## methylated amorphous SiO2 (a model of SiOCH), with 2.8 Si-CH3 and 1.4 OH per nm², triisobutylaluminium adsorbed, 1.45 nm² cell
transition-state theory on optB88-vdW//r²SCAN+rVV10 results
remark: not checked against measurements; crowded by its periodic images; one patch of a glass that a learned potential made; the slab may have a lower form
Arrhenius E<sub>des</sub> for intact molecular desorption at 250 °C: 1.46 eV
base-10 logarithm of the rate constant for desorption of the intact molecule in s⁻¹ at 150 °C: 2.5
base-10 logarithm of the rate constant for desorption of the intact molecule in s⁻¹ at 250 °C: 5.9
base-10 logarithm of the rate constant for desorption of the intact molecule in s⁻¹ at 350 °C: 8.1
base-10 logarithm of the rate constant for desorption of the intact molecule in s⁻¹ at 450 °C: 9.7